{"compound": "Ti₂ZnAl₃", "system": "(100) slab, ~8 Å thick, indexed on the ordered crystal's axes, outermost Al replaced by In", "method": "r2SCAN meta-GGA", "density of states within about 0.2 eV of the Fermi level [states/eV per atom]": 0.577}